Simulation summary

r²SCAN gives PdTiS2 (P3m1) a high-frequency dielectric constant of 35.70.

r²SCAN gives BaAg2Se2 (I41/amd) a high-frequency dielectric constant of 5.89.

r²SCAN gives NaScTe2 (R-3m) a high-frequency dielectric constant of 7.98.

r²SCAN gives MgThO3 (Pnma) a high-frequency dielectric constant of 4.26, a frequency of the lowest-lying optic mode at the zone centre of 63 cm-1, a top of the phonon spectrum at Γ with the LO–TO correction applied of 658 cm-1 and an average polar-mode frequency ⟨ω⟩ of 172 cm-1.